Calculated properties

When (110) cleavage through a layer of substitutional Al on Ru sites in cubic RuAl [Pm-3m] (1.99 Al per nm² (1 per 4 primitive surface cells), neutral cell, cut between atomic planes 2.11 Å apart, Ru and Al outermost on both faces) is calculated with r2SCAN+rVV10 on r2SCAN geometries (remark: not checked against measurements; r2SCAN probably overstates the clean faces' magnetism), the change in relaxed work of separation per Al atom (bulk-to-surface segregation energy, negative if embrittling) is -1.08 eV, the change in relaxed work of separation ΔW_sep/W_sep,0 relative to the pure crystal is -6.3 % and the relaxed W_sep (total for the two surfaces) is 5.09 J/m².